Simulation summary

transition-state theory on r²SCAN+rVV10 predicts that the reaction O-H* + MoO2Br2 → O-MoOBr2(OH)* on amorphous SiO2 with 4.1 OH per nm² (1.45 nm² cell, gas at 10 Pa) (remark: this method missed its lab check on sticking probabilities; one patch of a glass that a learned potential made; the slab has a lower form; with estimated vibrations) has a log10 of the prefactor of the reaction from the adsorbed state in s⁻¹ (250 °C) of 12.6 and a log10 of the rate constant of the reaction from the adsorbed state in s⁻¹ (250 °C) of 8.1.

transition-state theory on r²SCAN+rVV10 predicts that the reaction Hf(OtBu)4 → C16H35HfO4* + H* (by C-H scission; Hf(OtBu)4 = tetrakis(tert-butoxo)hafnium) at a full inhibitor layer of butylphosphonic acid (bound by BuPO3H2 → PC4H10O3* + ½ H2; 5.4 per nm²) on clean (110) surface of tungsten (1.48 nm² supercell, gas pressure 10 Pa) (remark: not checked against measurements; a surface atom is drawn up, over an unknown barrier; from a constrained structure, not a true saddle; with estimated vibrations) has a log10 of the prefactor of the reaction from the adsorbed state in s⁻¹ (250 °C) of 9.7 and a log10 of the rate constant of the reaction from the adsorbed state in s⁻¹ (250 °C) of -66.0.